Computed values

Compound  Symmetry  Theory  Energy of formation [eV per atom]
triclinic Ti$_2$TaS$_5$  P$\bar{1}$, #2  r²SCAN+rVV10  -1.5